HSE06+D3(BJ)//r2SCAN+rVV10 predicts that bare InP(110) (remark: a thin slab's edges, which may be those of its other face) has a valence band maximum relative to the vacuum level of -5.60 eV and a conduction band minimum relative to the vacuum level of -3.91 eV.